Simulation summary

crystal & system & theory & remark & result \\
\hline
dissociation of adsorbed H$_2$O into adsorbed OH and H on Ru(10-15) with 1.8 preadsorbed Cp ligands per nm² & 1.69 nm² cell & rev-vdW-DF2 & not checked against measurements & reaction energy for separately adsorbed reactants and products -1.07 eV \\
SiBrI$_2$* → SiI$_2$* + Br* on the Si-terminated Mo$_5$Si$_3$(110) surface & - & r2SCAN+rVV10//rev-vdW-DF2 & not checked against measurements & reaction energy for separately adsorbed reactants and products -1.01 eV \\
decomposition of chemisorbed or physisorbed Al(CH$_3$)Cl to surface-bound Al(CH$_3$) and Cl on Al/Ru-terminated RuAl(110) & - & optB88-vdW//rev-vdW-DF2 & this method puts whole depositions too far uphill & reaction energy for separately adsorbed reactants and products -0.05 eV \\
hydroxylated α-Al2O3(0001), with 15.3 bridging OH per nm² & reaction O-H* + O-WCl4* → (O)2WCl3* + HCl (later ligand exchange; following O-H* + WCl5 → O-WCl4* + HCl; the grafted W is bonded to one O of the surface), 1.37 nm² cell & RPBE//r2SCAN+rVV10 & not checked against measurements & reaction energy to separated products at the most favorable site found 0.16 eV \\